Q: What does B3LYP-D4/C-PCM with 12 explicit outer waters give for the uncharged aqueous species [Te(C4H4O6)(OH)2(H2O)2] (octahedral, singlet, ligand bound by 1 alcohol O and 1 carboxyl O, protonated at alcohol O and carboxyl O; ligand, in any protonation state: L-tartrate)?
A: The mean interatomic distance from Te to the ligand's alcoholic O is 1.996 angstrom, the Te–O(ligand carboxyl) bond distance (mean) is 2.337 angstrom, the mean Te–O(hydroxo) distance is 1.996 angstrom, the average Te–O distance to the coordinated water molecules is 2.704 angstrom, the number of hydrogen bonds accepted from the solute by outer-shell water molecules is 6 and the number of HOH···solute hydrogen bonds from the outer waters is 5.